Be2Ta2Ti (space group P4/mbm) by r2SCAN meta-GGA → modulus of rigidity (G) 95.6 GPa, Young's modulus E 241 GPa
barium zinc oxysulfide (space group Cmcm) by DFT (PBE) → heat of formation -1.80 eV atom⁻¹
UO3 (space group Pmmm) by r2SCAN meta-GGA → heat of formation -3.20 eV atom⁻¹ [measured: UO3 (phase not stated): formation enthalpy = -291 kcal/mol (298 K)]
CsBaPdS7 (space group Cm) by r2SCAN+rVV10 → total magnetic moment per atom 0.00 μB/atom
TaRbTe3 (space group C222_1) by r2SCAN meta-GGA → calculated band-gap energy 0.00 eV
Pt3Zr5 (space group P6_3/mcm) by DFT (PBE) → volumetric mass density 10.77 g cm⁻³, energy above the convex hull of competing phases 23 meV/atom, atomization energy per atom 6.78 eV atom⁻¹, electronic DOS g(E_F) 1.15 per eV per atom
AuF3 (space group I4/mcm) by r2SCAN+rVV10 → atomic volume 18.1 Å3/atom
TcZnCu2O6 (space group P-1) by r2SCAN meta-GGA → heat of formation -1.18 eV atom⁻¹
Tl2CuScBr6 (space group Fm-3m) by r2SCAN+rVV10 → volumetric mass density 5.80 g cm⁻³, atomization energy per atom 3.39 eV atom⁻¹
PmCl2F (space group C2/c) by r2SCAN meta-GGA → atomic volume 22.2 Å3/atom
PdCo3 (space group P6_3/mmc) by r2SCAN meta-GGA → largest site-resolved magnetic moment 2.05 μB, magnetic polarization J 1.46 T, modulus of the electron spin polarization P(E_F) 38 %, E(lowest non-FM order) − E(FM) 95 meV per magnetic atom
Ho4MgS7 (space group Cm) by HSE06 hybrid DFT → volumetric mass density 5.81 g cm⁻³, energy above the convex hull of competing phases 32 meV/atom
Au2Hg3S4 (space group I-42m) by r2SCAN+rVV10 → atomic volume 25.0 Å3/atom
BiCaRbF6 (space group P-6) by HSE06 hybrid DFT → calculated band-gap energy 6.95 eV
AlVF6 (space group R-3) by r2SCAN+U (remark: the magnetic order is undecided) → largest site-resolved magnetic moment 1.55 μB, magnetic polarization J 0.25 T, E(lowest non-FM order) − E(FM) 0.0 meV per magnetic atom
barium cobalt tantalate (space group P-3m1) by PBEsol+DMFT at 600 K → proportion of states on the magnetic ions at that gap's poorer edge 6 %